Calculated properties

Task: estimate the DFT-HSE06 result for AgCu2Pt(100) surface (space group I4/mmm) (film thickness 6.0 Å) (remark: doubtful).
Answer: electronic density of states near the Fermi level (within about 0.2 eV) 0.194 states/eV per atom

Task: estimate the r2SCAN+rVV10 result for the (111) surface of Fe3As (space group Pm-3m) (8.3 Å film).
Answer: calculated bandgap energy 0.0 eV

Task: estimate the DFT-r2SCAN result for NiPTi(001) surface (space group Pnma) (film thickness 3.4 Å).
Answer: electronic density of states near the Fermi level (within about 0.2 eV) 1.134 states/eV per atom

Q: What does DFT-PBEsol give for PdNi4In (space group F-43m)?
A: The ν_H is 0.339.

Q: What does TM give for a neutral Se-on-V antisite in MoVSe4 (space group Pmma) (24-atom cell)?
A: The electronic density of states near the Fermi level (within about 0.4 eV) is 0.482 states/eV per atom, the near-E_F spin polarization is -2.25 % and the maximum local spin moment is 0.651 Bohr magnetons.

Q: What does DFT-PBEsol give for Br6K2V (space group C2/m)?
A: The volume is 29 A^3/atom.

Q: What does r2SCAN+rVV10 give for a two-dimensional structure of Cl2PtTe (space group P-1) (number of layers: 4)?
A: The electron effective mass m* is 0.80 m₀.

Task: estimate the HSE12 result for Sc4AgAuHgAl (space group C2/m) (remark: doubtful: it includes the strain energy of another functional's geometry).
Answer: energy relative to the composition-weighted average of Sc4Ag2HgAl and Sc4Au2HgAl in their R-3m forms -3.546 meV/atom

Task: estimate the DFT-HSE06 result for Cu2Si2Y(100) surface (space group I4/mmm) (film thickness 3.9 Å).
Answer: electronic density of states near the Fermi level (within about 0.2 eV) 0.222 states/eV per atom

Task: estimate the DFT-r2SCAN result for As substituting for S (site 1 of 7) in Mg2Zn6S7Se (space group Pm) (1 in 14).
Answer: cell length a 6.671 Å, b-axis length 3.895 Å, c-axis lattice parameter 12.87 Å, average distance from the dopant site to its 4 nearest neighbors 2.458 Å and ΔV_atom/V_atom 0.883 %

Task: estimate the MACE-MPA-0 (machine-learned potential) result for Lu4O14TiZr3 (space group R-3m).
Answer: Hill shear modulus 90.72 GPa, Hill-averaged Young's modulus 231.9 GPa, largest normal-mode wavenumber at the simulation cell's Brillouin-zone center 777.2 1/cm, ν_H 0.278, polycrystalline longitudinal sound velocity 6.300 km/s and shear sound speed (polycrystalline) 3.491 km/s

Q: What does DFT (LDA) give for a (100) film of Sc2Al3Ge2 (about 10 Å thick (on the ordered crystal's own axes), with In for the outermost Al)?
A: The electronic density of states near the Fermi level (within about 0.2 eV) is 0.494 states/eV per atom.

Q: What does vdW-DF3-opt1 give for a neutral V_As center (5-fold site) in As3GeHf2 (space group P-4m2) (24-atom host supercell, chemical potentials taken from the elemental phases) (remark: doubtful: it includes the strain energy of another functional's geometry)?
A: The formation enthalpy is 2.6 eV.

Q: What does DFT-HSE06 give for In8As2PSb5 (space group Cm)?
A: The calculated bandgap energy is 0.0 eV.

Task: estimate the DFT-r2SCAN result for a neutral Si vacancy (site 6 of 6) in Ge5Si9C2 (space group Pmm2) (32-atom cell).
Answer: electronic density of states near the Fermi level (within about 0.4 eV) 0.165 states/eV per atom

Task: estimate the TM result for an Y_Pt center in L12 Pt3Ti (space group Pm-3m) (1 out of 24) (remark: doubtful: it includes the strain energy of another functional's geometry).
Answer: substitution energy E_sub 1.5 eV

Task: estimate the DFT-r2SCAN result for a P_N center in AgBa2NRh (space group P4/mmm) (1 out of 6).
Answer: cell length a 5.842 Å, c-axis lattice parameter 3.887 Å, average distance from the dopant site to its 2 nearest neighbors 2.192 Å and ΔV_atom/V_atom 4.774 %

Q: What does PBEsol+DMFT give for an Ag_Al center in D03-ordered AlFe3 (doped with 12.5% silver)?
A: The largest screened d-shell local moment in the paramagnetic phase is 2.236 Bohr magnetons and the max. d-shell μ_inst is 2.557 Bohr magnetons.

Q: What does DFT-HSE06 give for a neutral Ca_Pt center in CaP2Pt4 (space group P4_2/mnm) (28-atom host supercell, chemical potentials taken from the elemental phases) (remark: doubtful: it includes the strain energy of another functional's geometry)?
A: The formation enthalpy is -0.8 eV.

Q: What does DFT-PBEsol give for a neutral V_Ga center (next to 4 Ga and 7 Ti) in CuGa3Ti3 (space group C2/m) (42 atoms/cell)?
A: The electronic density of states near the Fermi level (within about 0.4 eV) is 0.792 states/eV per atom.

Task: estimate the DFT-r2SCAN result for Cd substituting for Na in K3NaCu2As2 (space group Pm) (1 in 4).
Answer: cell length a 6.143 Å, b-axis length 5.592 Å, c-axis lattice parameter 6.311 Å, average distance from the dopant site to its 14 nearest neighbors 3.480 Å and ΔV_atom/V_atom 0.598 %

Task: estimate the DFT-PBEsol result for CrB-type GeY(100) surface (film thickness 8.5 Å).
Answer: electronic density of states near the Fermi level (within about 0.2 eV) 0.914 states/eV per atom

Q: What does DFT-PBEsol give for CGe2Si2 (space group Cm)?
A: The electronic density of states near the Fermi level (within about 0.2 eV) is 0.062 states/eV per atom.

Q: What does SevenNet-l3i5 (machine-learned potential) give for a neutral Rh-on-Sb antisite (5-fold site) in La2YRh4Sb3 (space group P-4m2) (30-atom cell, from the pure elements)?
A: The formation enthalpy is 2.2 eV.

Task: estimate the DFT-r2SCAN result for a neutral Sc vacancy in K2Sc2Bi2Se (space group I4/mmm) (35-atom cell) (remark: doubtful: the cell, or its vacuum, may be too small for this result).
Answer: electronic density of states near the Fermi level (within about 0.4 eV) 0.283 states/eV per atom

Task: estimate the PBEsol+DMFT result for a N_O center (4-fold site) in O4Ti3 (space group I4/mmm) (1 out of 20).
Answer: largest screened d-shell local moment in the paramagnetic phase 0.145 Bohr magnetons and max. d-shell μ_inst 1.414 Bohr magnetons

Task: estimate the PBEsol+SOC result for the (100) surface of NpAs2 (space group P4/nmm) (7.8 Å film).
Answer: WF 3.9 eV

Task: estimate the DFT-r2SCAN result for Be substituting for Cu in CuPN2 (space group I-42d) (1 in 8).
Answer: calculated largest eigenvalue gap in the neighborhood of the Fermi level 1.674 eV and calculated energy gap between occupied and unoccupied states 0.000 eV

Q: What does DFT-r2SCAN give for AsSU(100) surface (space group P4/nmm) (film thickness 3.8 Å)?
A: The net magnetization is 0.5 μB/atom.

Q: What does vdW-DF3-opt1 give for RbSSnTe2 (space group P-1)?
A: The calculated direct gap E_g,dir is 0.924 eV.

As measured, Fe (Im-3m) has a band gap of 0 eV (a metal, no gap).
Q: What does DFT (LDA) give for Fe (space group Fm-3m) (remark: doubtful)?
A: The calculated bandgap energy is 0.0 eV.

Q: What does MS-PBEl give for Cd substituting for In in InSn3 (space group I4/mmm) (1 in 9) (remark: doubtful: it includes the strain energy of another functional's geometry)?
A: The substitution energy E_sub is 0.2 eV.